DFT results

TiTe2 [R-3m], sheet, 1 layer by r²SCAN+D3(BJ) → mean nearest-neighbour distance 2.768 Å, geometric thickness (center to center of the outermost atoms) 3.430 Å, a-axis lattice constant 3.762 Å
intermetallic TiCoPdGa [No. 119], substitutional Pb on the Ga site (PbGa), site fraction 1/8 by HSE06 → substitutional energy 2.20 eV
Mg2Au3Ag3Hg [Cm] by r²SCAN-L (remark: doubtful: it includes the strain energy of another functional's geometry) → formation enthalpy -0.19 eV atom⁻¹
CdHg3Zn3Te7 [R3m], neutral Te vacancy (site 2 of 7), 42-atom cell by r²SCAN → average outward breathing displacement of the defect's nearest neighbours -0.433 Å, maximum host-atom displacement 0.992 Å
copper nickel telluride (CuNi5Te8) [No. 119] by r²SCAN → electronic density of states near the Fermi level (within about 0.4 eV) 0.601 states/eV per atom
Ba2SrTi2O7 [Cmmm] by GGA-PBEsol → average volume per atom 13.7 Å³/atom
intermetallic Pd3In7 [No. 229], substitutional Na on the In site (NaIn) (7-fold site), site fraction 1/28 by SOGGA (remark: doubtful) → electronic density of states near the Fermi level (within about 0.4 eV) 0.275 states/eV per atom
intermetallic LaZn2In [No. 51] by SevenNet-l3i5 (machine-learned potential) → frequency of the lowest Γ-point optical mode (negative values denote imaginary frequencies) 25.35 cm^-1
ThNF [R-3m], Ce substituting for Th, 1 in 8 by HSE06 → a-axis lattice constant 3.981 Å, cell length c 20.28 Å, average bond length at the dopant site (8 nearest neighbors) 2.495 Å, volume change per atom -0.939 %
intermetallic Mo2Ru5 [No. 166] by PET-OMat-S (machine-learned potential) → average volume per atom 14.4 Å³/atom
β-tungsten silicide, substitutional Ru on the W site (RuW), site fraction 1/9 by r²SCAN → a-axis lattice constant 4.576 Å, cell length c 6.602 Å, average bond length at the dopant site (10 nearest neighbors) 2.607 Å, volume change per atom -0.080 %
zirconium ruthenium telluride (Zr6RuTe2) [No. 157] by LDA → electronic density of states near the Fermi level (within about 0.4 eV) 0.839 states/eV per atom
intermetallic Co2Pd2Ni5, (100) slab, ≈10-Å-thick layer with the outermost Co substituted by Pt, indices in the ordered crystal's lattice basis by GGA-PBEsol → vacuum work function 5.18 eV
yttrium zirconium oxide (Y3ZrO) [No. 166], substitutional Hf on the Zr site (HfZr), site fraction 1/7 by r²SCAN → substitutional energy 0.20 eV
intermetallic Ti3RhZn2 [No. 99], (1 1 0) slab, 8.8 Å thick film by BLYP → vacuum work function 3.39 eV
MgCd3STe3 [R3m], (11-20) surface, 11.2 Å film by SCAN+rVV10 → E_vac − E_VBM 5.70 eV
intermetallic Nb2Mo [No. 139], (0 0 1) slab, 19.4 Å thick film by r²SCAN → E_surf 2.65 J m-2
Sn3PtS5Te3 [No. 8], neutral O at an interstitial site (O_i), 24 atoms/cell by HSE12 → electronic density of states near the Fermi level (within about 0.4 eV) 0.071 states/eV per atom
hafnium iridium silicide (Hf2IrSi2) [No. 127], (1 0 0) slab, 9.3 Å thick film by optPBE-vdW (remark: doubtful: it includes the strain energy of another functional's geometry) → E_surf 2.02 J m-2
intermetallic Nb8W [No. 139] by GAM → electronic density of states near the Fermi level (within about 0.2 eV) 1.333 states/eV per atom
Sn3Ge3Si [No. 1], neutral Ge-on-Sn antisite defect (GeSn) (site 1 of 6), 42 atoms/cell by HSE06 (remark: doubtful) → electronic density of states near the Fermi level (within about 0.4 eV) 0.050 states/eV per atom
lanthanum palladium germanide (LaPdGe2), (001) slab, thickness ≈ 9 Å, Y substituted for the outermost La by r²SCAN-L → vacuum work function 4.15 eV
Si6GeSn5 [Cm], Bi substituting for Sn (site 3 of 5), 1 in 15 by BEEF-vdW → electronic density of states near the Fermi level (within about 0.4 eV) 0.173 states/eV per atom
ZnN6 [C2], P substituting for Zn, 12.5% P by LDA → total spin magnetic moment of the cell 1 Bohr magnetons, maximum spin magnetic moment on a single atom 0.277 Bohr magnetons